Al(C2H5)(EtCp) adsorbed on Al/Ru-terminated RuAl(110) / rev-vdW-DF2 (remark: an adsorbate's ring lies on the surface, and has nearly left its metal; some starts fell apart, so it may be short-lived) / adsorbate net charge from Bader charge analysis: 0.07 e / ΔWF on adsorption, 1.77 nm² per adsorbate: -0.50 eV / largest harmonic frequency of the adsorbed species: 3073 cm⁻¹
CH3CHOH on the (0001) surface of ruthenium precovered with 11.8 fluorine atoms per nm², supercell area of 1.02 nm² / rev-vdW-DF2 (remark: includes a transfer of charge that depends on the cell, and is probably overstated) / adsorbate net charge from Bader charge analysis: 0.86 e / change in work function due to adsorption: -1.89 eV / largest harmonic frequency of the adsorbed species: 3079 cm⁻¹
NH2NH(ads) on C6H6-precovered Mo(110) with a C6H6 areal density of 1.1 × 10^14 cm⁻², supercell area of 1.75 nm² / rev-vdW-DF2 / adsorbate net charge from Bader charge analysis: -0.53 e / change in work function due to adsorption: -0.37 eV / largest harmonic frequency of the adsorbed species: 3336 cm⁻¹
TaH3(cyclo[CCHCHCHCH])Cp adsorbed on N-terminated ε-TaN(10-11) / rev-vdW-DF2 (remark: an adsorbate's ring lies on the surface, and has nearly left its metal) / adsorbate net charge from Bader charge analysis: -1.04 e / ΔWF on adsorption, 1.96 nm² per adsorbate: -0.62 eV / largest harmonic frequency of the adsorbed species: 3164 cm⁻¹
additional adsorbed H atom on PtSi(011) (setting b < a < c) with Si termination and a precoverage of 5.1 H per nm², supercell area of 1.58 nm² / rev-vdW-DF2 / adsorbate net charge from Bader charge analysis: -0.07 e / change in work function due to adsorption: 0.00 eV / largest harmonic frequency of the adsorbed species: 1956 cm⁻¹
CFO adsorbed on Pt(111) / rev-vdW-DF2 / adsorbate net charge from Bader charge analysis: -0.20 e / ΔWF on adsorption, 1.29 nm² per adsorbate: 0.32 eV / largest harmonic frequency of the adsorbed species: 1735 cm⁻¹
AlH(acac) adsorbed on Al/Cu-terminated η2-CuAl(001) (axes b < c < a), acac: acetylacetonate / rev-vdW-DF2 / adsorbate net charge from Bader charge analysis: -1.07 e / ΔWF on adsorption, 1.23 nm² per adsorbate: -0.09 eV / largest harmonic frequency of the adsorbed species: 3064 cm⁻¹
SiH4 adsorbed on Rh(211) precovered with 5.6 Cl per nm², 1.07 nm² cell / rev-vdW-DF2 (remark: an adsorbed state may be short-lived; only a state on top of the layer, and a chemisorbed one may have been missed; it may split as it lands) / adsorbate net charge from Bader charge analysis: 0.00 e / change in work function due to adsorption: 0.00 eV / largest harmonic frequency of the adsorbed species: 2178 cm⁻¹
trisilylamine adsorbed on bare hexagonal La2O3(0001), intact molecule, surface coverage 0.83 nm^-2 / r2SCAN+rVV10 / Q_Bader(adsorbate), net: 0.18 e / shift in the local vacuum level above the surface upon adsorption: 0.92 eV
SiH3Cl adsorbed on Ni/Si-terminated NiSi(111) precovered with 1.9 dmap per nm², 1.54 nm² cell, dmap: 1-dimethylamino-2-propoxide / rev-vdW-DF2 (remark: the layer has a lower arrangement that the search missed) / adsorbate net charge from Bader charge analysis: -0.30 e / change in work function due to adsorption: 0.87 eV / largest harmonic frequency of the adsorbed species: 2198 cm⁻¹
Hf(HN(CH3)2)(N(CH3)2)2N adsorbed on Hf/N-terminated HfN(100) / rev-vdW-DF2 / adsorbate net charge from Bader charge analysis: -0.90 e / ΔWF on adsorption, 1.54 nm² per adsorbate: -0.60 eV / largest harmonic frequency of the adsorbed species: 3339 cm⁻¹
AlH(CH3)/Al-terminated Al3Ti(110) with an Br precoverage of 8.6 nm⁻², supercell area of 1.4 nm² / rev-vdW-DF2 (remark: the surface itself rearranges; the layer rearranges into a lower form than its reference; an adsorbed state may be short-lived; the layer has a lower arrangement that the search missed; may include a further rebuilding of the surface) / adsorbate net charge from Bader charge analysis: 0.89 e / change in work function due to adsorption: -0.33 eV / largest harmonic frequency of the adsorbed species: 3017 cm⁻¹
SiH2Cl2 adsorbed on a MnP-type RhSi(011) slab (axes b < a < c), Si-terminated and precovered with 8.8 Cl per nm², supercell area of 1.58 nm² / rev-vdW-DF2 / adsorbate net charge from Bader charge analysis: 0.01 e / change in work function due to adsorption: 0.15 eV / largest harmonic frequency of the adsorbed species: 2221 cm⁻¹
SiClF2* on Si-terminated HfSi(210) (cell axes b < c < a) / rev-vdW-DF2 / adsorbate net charge from Bader charge analysis: -0.82 e / ΔWF on adsorption, 1.07 nm² per adsorbate: 0.55 eV / largest harmonic frequency of the adsorbed species: 829 cm⁻¹
CO on the bare rhenium (0001) surface, intact molecule, surface coverage 0.95 nm^-2 / r2SCAN+rVV10 / Q_Bader(adsorbate), net: -0.67 e / adsorbate-induced work function change: 0.27 eV
Al(CH3CH(CH2)CH3)3 adsorbed on Al/Ni-terminated NiAl(110) precovered with 3.0 (EtCp) per nm², 1.64 nm² cell / rev-vdW-DF2 / adsorbate net charge from Bader charge analysis: 0.00 e / change in work function due to adsorption: -0.08 eV / largest harmonic frequency of the adsorbed species: 3005 cm⁻¹
N2 adsorbed on bare Ta(110), coverage 0.81 per nm², intact / r2SCAN+rVV10 / Q_Bader(adsorbate), net: -1.86 e / adsorbate-induced work function change: -0.08 eV
SiH3N(CH3)2/Si-terminated NbSi2(10-12) with an Nb precoverage of 16.9 nm⁻², supercell area of 1.53 nm² / rev-vdW-DF2 (remark: the surface itself rearranges; the layer rearranges into a lower form than its reference; an adsorbed state may be short-lived; it may split as it lands; the layer is metastable) / adsorbate net charge from Bader charge analysis: -0.92 e / change in work function due to adsorption: -0.27 eV / largest harmonic frequency of the adsorbed species: 3028 cm⁻¹
adsorbed SiF4 on clean GaAs(110), intact molecule, surface coverage 0.74 nm^-2 / r2SCAN+rVV10 / Q_Bader(adsorbate), net: -0.07 e / shift in the local vacuum level above the surface upon adsorption: -0.04 eV
atomic H adsorbed on Al-terminated Al3Ta(110) precovered with 17.2 Al per nm², supercell area of 1.4 nm² / rev-vdW-DF2 / adsorbate net charge from Bader charge analysis: -0.83 e / change in work function due to adsorption: -0.06 eV / largest harmonic frequency of the adsorbed species: 1045 cm⁻¹
NH2(ads) on a-Ta2O5, OH site density 4.7 /nm², intact molecule, surface coverage 0.79 nm^-2 / r2SCAN+rVV10 (remark: one small patch, and a learned potential made the glass; the surface is metastable, as it has a lower form; at best metastable, as a reacted form is lower in r2SCAN+rVV10) / Q_Bader(adsorbate), net: 0.01 e / shift in the local vacuum level above the surface upon adsorption: -0.04 eV / modulus of the adsorbate's Hirshfeld-projected spin magnetic moment: 0.83 Bohr magnetons
adsorbed CO on clean TiC(100), intact molecule, surface coverage 0.82 nm^-2 / r2SCAN+rVV10 / Q_Bader(adsorbate), net: -0.59 e / adsorbate-induced work function change: 0.13 eV
aniline adsorbed on fluorinated α-Al2O3(1-102), with 8.2 terminal F and 8.2 bridging F per nm², intact molecule, surface coverage 0.82 nm^-2 / r2SCAN+rVV10 (remark: the surface is metastable, as it has a lower form; a bond of the surface opens) / Q_Bader(adsorbate), net: 0.09 e / shift in the local vacuum level above the surface upon adsorption: -1.89 eV
CO(ads) on Si-terminated t-WSi2(112) with preadsorbed Si (14.5 nm⁻²), supercell area of 1.24 nm² / rev-vdW-DF2 (remark: the surface itself rearranges; the search may have missed a lower arrangement of the layer) / adsorbate net charge from Bader charge analysis: -2.63 e / change in work function due to adsorption: 0.07 eV / largest harmonic frequency of the adsorbed species: 874 cm⁻¹
adsorbed Co(CO)4 on CoSi(100) (mixed Co/Si termination, H precoverage 12.8 nm⁻²), supercell area of 1.17 nm² / rev-vdW-DF2 (remark: the layer rearranges into a higher form than its reference, and a lower one may exist; it may split as it lands) / adsorbate net charge from Bader charge analysis: -0.86 e / change in work function due to adsorption: 0.26 eV / largest harmonic frequency of the adsorbed species: 2046 cm⁻¹
Ir(EtCp)(cod) adsorbed on Ir(211) precovered with 7.7 O per nm², 1.82 nm² cell, cod: 1,5-cyclooctadiene / rev-vdW-DF2 / adsorbate net charge from Bader charge analysis: 0.73 e / change in work function due to adsorption: -1.76 eV / largest harmonic frequency of the adsorbed species: 3147 cm⁻¹
SiH3 adsorbed on Si-terminated Mo3Si(110) precovered with 14.8 F per nm², 1.35 nm² cell / rev-vdW-DF2 (remark: the surface itself rearranges; the layer rearranges into a lower form than its reference; the layer has a lower arrangement that the search missed; may include a further rebuilding of the surface) / adsorbate net charge from Bader charge analysis: -0.01 e / change in work function due to adsorption: -0.28 eV / largest harmonic frequency of the adsorbed species: 2195 cm⁻¹
CH4 adsorption on GaN(0001) with Cl coverage of three quarters relative to the top Ga atoms, intact molecule, surface coverage 0.95 nm^-2 / r2SCAN+rVV10 (remark: the slab has an unscreened polarization field) / Q_Bader(adsorbate), net: 0.00 e / shift in the local vacuum level above the surface upon adsorption: -0.02 eV
adsorbed CHCC on CoAl(110) (mixed Al/Co termination, O precoverage 6.6 nm⁻²), supercell area of 0.91 nm² / rev-vdW-DF2 / adsorbate net charge from Bader charge analysis: -1.87 e / change in work function due to adsorption: -0.16 eV / largest harmonic frequency of the adsorbed species: 3007 cm⁻¹
adsorbed MoCl5 on clean In0.5Ga0.5As(110), intact molecule, surface coverage 0.69 nm^-2 / r2SCAN+rVV10 (remark: partly dissociated, with a bond stretched by over 18%; the alloy is an ordered stand-in) / Q_Bader(adsorbate), net: -1.11 e / shift in the local vacuum level above the surface upon adsorption: 0.69 eV / modulus of the adsorbate's Hirshfeld-projected spin magnetic moment: 2.02 Bohr magnetons
SiH2I2 on Si-terminated C54 TiSi2(111) with a preadsorbed fluorine density of 15.4 × 10¹⁴ atoms/cm², supercell area of 1.36 nm² / rev-vdW-DF2 (remark: the surface itself rearranges; the layer rearranges into a lower form than its reference; the layer has a lower arrangement that the search missed; may include a further rebuilding of the surface) / adsorbate net charge from Bader charge analysis: 0.08 e / change in work function due to adsorption: -0.05 eV / largest harmonic frequency of the adsorbed species: 2189 cm⁻¹
CH3CHC at Al-terminated ZrAl3(110) (D0₂₃ phase) / rev-vdW-DF2 / adsorbate net charge from Bader charge analysis: -1.68 e / ΔWF on adsorption, 1.47 nm² per adsorbate: -0.13 eV / largest harmonic frequency of the adsorbed species: 2984 cm⁻¹